{"formula": "Fe-Ir-Mn-Ga compound FeIrMnGa", "sg": "F-43m", "xc": "HSE12s", "volume per atom [Å³/atom]": 14}